Computed values

| compound | system | method | remark | (0/-1) charge transition level above the VBM of Si0.5Ge0.5 [eV] | (0/-2) charge transition level above the VBM of Si0.5Ge0.5 [eV] | (-1/-2) charge transition level above the VBM of Si0.5Ge0.5 [eV] |
|---|---|---|---|---|---|---|
| Si_2Ge≡Ge• dangling bond with added F, near the SiO2/relaxed Si0.5Ge0.5(001) interface | d_int = 0.9 Å (in Si0.5Ge0.5, from interface #1) | DFT (r2SCAN) | one site in one model; one charge is only metastable; a lower structure may be missing; the passivant doesn't stay bonded at the defect; the defect moves or rebonds away from this site; the same calculation in HSE06 missed its lab check | 1.21 | 1.06 | 0.90 |